First-principles data

Formula & Symmetry & Case & Functional & Remark & Result \\
\hline
RhFeBaAs₂ & I-4m2 & neutral V_Fe center, 25-atom cell & PBEsol+DMFT & - & largest lasting magnetic moment of any d shell in the paramagnetic regime 0.446 μ_B; maximum instantaneous local moment of a d shell 1.880 μ_B \\
NbFeBa₂O₆ & Fm-3m & neutral V_Fe center, 40-atom cell & PBEsol+DMFT & not the ground state & largest lasting magnetic moment of any d shell in the paramagnetic regime 3.904 μ_B; maximum instantaneous local moment of a d shell 4.042 μ_B \\
Ni₃Mg₂O₈ & C2/m & N_O center (next to 1 Mg and 2 Ni), 1 in 16 & PBEsol+DMFT & - & largest lasting magnetic moment of any d shell in the paramagnetic regime 0.358 μ_B; maximum instantaneous local moment of a d shell 1.226 μ_B \\
Mn2Ir2Co2GaSi & P-4m2 & - & PBEsol+DMFT & - & largest lasting magnetic moment of any d shell in the paramagnetic regime 3.626 μ_B; maximum instantaneous local moment of a d shell 3.775 μ_B \\
Ga₂RhMg₃ & Immm & - & PBEsol+DMFT & - & largest lasting magnetic moment of any d shell in the paramagnetic regime 0.069 μ_B; maximum instantaneous local moment of a d shell 1.048 μ_B; effective mass enhancement 1.042 \\
Rh₆Mn₄InLi & I4/mmm & - & PBEsol+DMFT & - & largest lasting magnetic moment of any d shell in the paramagnetic regime 3.790 μ_B; maximum instantaneous local moment of a d shell 3.926 μ_B \\
MgYCo2Cu2 & Imm2 & - & PBEsol+DMFT & - & largest lasting magnetic moment of any d shell in the paramagnetic regime 0.578 μ_B; maximum instantaneous local moment of a d shell 1.500 μ_B; effective mass enhancement 1.984 \\
MnCdBr₄ & R-3m & neutral V_Cd center, 24-atom cell & PBEsol+DMFT & - & largest lasting magnetic moment of any d shell in the paramagnetic regime 4.864 μ_B; maximum instantaneous local moment of a d shell 4.878 μ_B \\